Calculated properties

We ran HSE06+D3 on CSe2 (Cmce) and found that its calculated band gap is 3.22 eV.